The (112) surface of Nb5GaB2 in I4/mcm was studied in DFT (r2SCAN), where its E_surf equals 2.83 J m-2.
a (10-17)-oriented rhombohedral Pd3Ca2 surface in R-3m was studied in r²SCAN+rVV10, where its E_surf equals 0.84 J m-2.
a (031)-oriented orthorhombic Cu3SeBr2 surface in Imm2 was studied in DFT (r2SCAN), where its E_surf equals 0.18 J m-2.
a (102)-oriented orthorhombic Ga5CoSc3 surface in Amm2 was studied in DFT (r2SCAN), where its E_surf equals 1.36 J m-2.